First-principles data

Ge-doped Si (Fd-3m, 3.9×10²⁰ cm⁻³, 0.781 at.% substitutional Ge) (periodic array of neutral dopants, at the undoped r2SCAN lattice, no spin-orbit coupling) was studied in TASK on r2SCAN geometries (remark: not checked against measurements), where its energy shift of the top of the valence band on doping, with the cores of the host atoms lined up equals 0.005 eV, its remaining spectral weight at the top of the valence band equals 100 %, its Ge character of the VBM equals 1.3 %, its ΔEC on doping (host-core aligned) equals 0.002 eV, its remaining spectral weight at the bottom of the conduction band equals 100 % and its Ge character of the CBM equals 0.9 %. Within LAK on r2SCAN geometries, β-Ga₂O₃ (space group C2/m) doped with 9.5×10²⁰ cm⁻³ Si substituting for 2.5% of the Ga (periodic array of neutral dopants, site beside 4 O, at the undoped r2SCAN lattice, no spin-orbit coupling) (remark: not checked against measurements) is found to have an energy shift of the top of the valence band on doping, with the cores of the host atoms lined up of -0.025 eV, a remaining spectral weight at the top of the valence band of 95 %, a Si character of the VBM of 0.0 %, a ΔEC on doping (host-core aligned) of -0.034 eV, a remaining spectral weight at the bottom of the conduction band of 99 % and a Si character of the CBM of 0.6 %. SiGe (F-43m) with Al on 6.25% of the Si sites (1.5×10²¹ cm⁻³) (ordered alloy, periodic array of neutral dopants, at the undoped r2SCAN lattice, no spin-orbit coupling) was studied in LAK on r2SCAN geometries (remark: not checked against measurements), where its energy shift of the top of the valence band on doping, with the cores of the host atoms lined up equals 0.182 eV, its remaining spectral weight at the top of the valence band equals 95 %, its Al character of the VBM equals 3.6 %, its ΔEC on doping (host-core aligned) equals 0.103 eV, its remaining spectral weight at the bottom of the conduction band equals 98 % and its Al character of the CBM equals 1.7 %. SiGe (space group F-43m) doped with 8.7×10²⁰ cm⁻³ Ga occupying 3.7% of the Si sublattice (ordered alloy, periodic array of neutral dopants, at the undoped r2SCAN lattice, no spin-orbit coupling) was studied in HSE06 on r2SCAN geometries (remark: not checked against measurements), where its energy shift of the top of the valence band on doping, with the cores of the host atoms lined up equals 0.183 eV, its remaining spectral weight at the top of the valence band equals 93 %, its Ga character of the VBM equals 5.1 %, its ΔEC on doping (host-core aligned) equals 0.065 eV, its remaining spectral weight at the bottom of the conduction band equals 99 % and its Ga character of the CBM equals 1.3 %.